Calculated properties

In experiments on GaNi (Pm-3m), the formation enthalpy is -91 kJ/mol (B2). At the r2SCAN level, B2 GaNi shows a formation energy per atom of -0.4 eV per atom.
At the PBE level, Be7B2C3 [R3m] shows a density of 2.47 g/cm3, a decomposition energy ΔEd (compound minus competing phases) of 38 meV/atom and a cohesive energy per atom of 5.32 eV per atom.
At the r2SCAN+U level, Ti2FrF6 [C2/c] shows a density of 4.67 g/cm3 and a decomposition energy ΔEd (compound minus competing phases) of 15 meV/atom.
At the r2SCAN level, Ba2Zn3In [Cm] shows a density of 5.89 g/cm3, a decomposition energy ΔEd (compound minus competing phases) of 60 meV/atom, a cohesive energy per atom of 2.11 eV per atom and a total DOS at the Fermi energy of 0.78 per eV per atom.